Formula; Symmetry; System; Theory; Remark; Result
Mo(110) (clean); -; band of the antisymmetric Co-C stretch of CH bonded to two C and Co (one mode per cell) at the reacting site after the step CoCp(CO)2 → Co(C5H5)(CO)* + CO*, 1.1 nm² per periodic cell; r2SCAN+rVV10; "not checked against measurements; the product may have lower forms"; infrared intensity I⊥ (per cell, field perpendicular to the surface plane) 0.0 km/mol
reconstructed OH-terminated amorphous InGaZnO4 surface after OH-to-F exchange at 6.9 nm⁻²; -; recoil ejection of GaF from the surface, kick along the outward normal to the group GaF as a whole with ligands that it shared with its neighbours, which has 3 Ga-O, 1 Ga-F and 1 F-In bonds to the surface and whose Ga lies 1.70 Å below the highest atom, 1.16 nm² cell at 0 K, one trajectory after a recoil of 14.17 eV, the departing fragment being the kicked atoms with any ligands that hung on them, less any that have broken away; r2SCAN molecular dynamics; a learned potential made the glass; "height gained by the departing fragment at t = 9.58 fs 0.52 Å; height gained by the departing fragment at t = 20.52 fs 1.04 Å; height gained by the departing fragment at t = 32.73 fs 1.55 Å; height gained by the departing fragment at t = 46.6 fs 2.07 Å; height gained by the departing fragment at t = 61.71 fs 2.58 Å; height gained by the departing fragment at t = 78.16 fs 3.08 Å"
H3O⁺-assisted cleavage of the Zr–O bond by HF in water for the ZrF3-OZr(OH)3 cluster model of ZrO2; -; reactants plus 3 explicit H2O, preformed etchant complex conc. 1 M, incoming group attaches to the metal first; ωB97M-V/SMD//B3LYP-D4; "this method missed its lab check; the change with temperature is unreliable; the metal has fewer neighbors than in many solids, so may react far more easily than its film; the metal may hold too few waters; ωB97M-V's barriers on metals are below measured ones; forms with a further bridge, which can be much lower, were left out"; "Gibbs free energy barrier at 80 °C (largest rise from the reactants or any preceding minimum) 40.9 kJ/mol; log10 of the pseudo-first-order Eyring rate constant per bond in s⁻¹ at 80 °C and 1 mol/L preassociated etchant 6.8"
amorphous phase of TeO2; -; reaction Te-O + H2O → Te-OH + H-O of one molecule with one Te-O bond, single representative site in the absence of the molecule, bond length 2.02 Å, bond angle 119° at O, nearest neighbors 4 O for the attacked Te and 2 Te for the leaving O; r2SCAN+rVV10; a learned potential made the glass; "Bader effective charge of the Te being attacked 2.35 e; QTAIM charge of the leaving O atom -1.22 e"
added carbon atom in amorphous Mo2C; -; one simulation cell, preferred (lowest-energy) site, with Mo at 1.99, 2.02, 2.10, 2.13, 2.16 Å, ZPE neglected; PBEsol on rescaled r2SCAN geometries; "not checked against measurements; a learned potential made the glass"; ΔE_sol per atom at the most stable site, referenced to diamond -0.12 eV
a-In–Ga–Zn–O with cation ratio In:Ga:Zn = 4:1:1; -; In atom (bonded to 4 O at 2.05 to 2.11 Å), defect-free quenched configuration #7; HSE06 on r2SCAN geometries; "such values missed their lab check, which had only other elements; a learned potential made the glass"; quadrupole coupling constant C_Q of ¹¹⁵In -231 MHz
one Si atom on suspended single-layer hexagonal BN containing a one-ring (six-atom) vacancy with 6 edge atoms each passivated by a single H; -; landing-site geometry; r2SCAN+rVV10; -; total magnetization 0.00 μB
alpha-aluminum(III) oxide; R-3c, No. 167; defect pair of Zn replacing Al and F replacing O, charge +1, spin 1/2, about C1 symmetry, nucleus: O with 4 Al at 1.87 to 2.03 Å, 2.51 Å from the atom with the most spin; r2SCAN on HSE06 geometries; in a test radical the isotropic part was over 25% off the all-electron value; "¹⁷O A_iso -18.9 MHz; ¹⁷O anisotropic hfi parameter (A∥ − a)/2 -21.2 MHz"
P42/nmc tetragonal Hf0.5Zr0.5O2 containing 6.25% lanthanum and 6.25% tantalum on the metal sites; -; polar-phase (001) in-plane lattice, ε∥ = +2%, this phase in its lowest-energy epitaxial orientation, single quasirandom Hf14Zr14La2Ta2O64 supercell; HSE06 on r2SCAN+rVV10 geometries; "not checked against measurements; the tetragonal cell is distorted, and is tetragonal only on average"; "highest occupied level relative to that of the polar Pca2_1 film, aligned at the anions -0.02 eV; conduction-band offset relative to the polar Pca21 film (anion-aligned) 0.31 eV"
amorphous In-Ga-Zn oxide (In:Ga:Zn = 2:1:3); -; Zn atom (bonded to 4 O at 1.90 to 2.05 Å), defect-free, quenched sample 6; HSE06 on r2SCAN geometries; "such values missed their lab check; a learned potential made the glass"; ⁶⁷Zn quadrupole coupling constant (C_Q) -21.4 MHz
reaction SiH3Cl* → SiH3* + Cl* on Si-terminated tetragonal MoSi2(112) precovered with 3.6 (Cp) per nm²; -; slab cell with a surface area of 1.65 nm²; RPBE//rev-vdW-DF2; "the barrier may be too high, as the path starts above the reactants' lowest state; the layer rearranges into a higher form than its reference, and a lower one may exist; the search may have missed a lower arrangement of the layer; the reactant is unbound in this method, so this means little"; reaction barrier measured from the adsorbed reactant 1.87 eV
aqueous cleavage of the Si-O bond of Si(OH)F2-OH by F⁻ with NH4⁺; -; 1 M pre-complexed etchant, +3 explicit H2O, associative route; PBE0-D3(BJ)/SMD//B3LYP-D4; this method missed its lab check; "free energy of the pre-reaction complex with respect to the isolated reactants at 25 °C -6.3 kJ/mol; first transition-state free energy referenced to the reactants at infinite separation (silicon–fluorine bond formation, 25 °C) 21.5 kJ/mol; free-energy difference at 25 °C (first intermediate, an adduct, minus separated reactants) -11.2 kJ/mol; Gibbs free energy of the second intermediate (adduct) relative to the separated reactants at 25 °C 38.2 kJ/mol; Gibbs free energy change from the isolated reactants to the third transition state (coupled Si-O cleavage and H transfer) at 25 °C 39.1 kJ/mol; Gibbs energy ΔG of the post-reactive complex relative to the reactants at infinite separation (25 °C) 8.8 kJ/mol"